| formula | theory | remark | d(Al)_min at the bottom of the step [Å] | magnitude of the Hirshfeld spin moment at the step's foot [μ_B] |
|---|---|---|---|---|
| Al/Al(111), single adatom at an A-type step with alternating Al and In edge atoms | r2SCAN+rVV10 | the adatom is metastable, as it's lower once it enters or rearranges the surface; the added element's arrangement is assumed | 2.69 | 0.00 |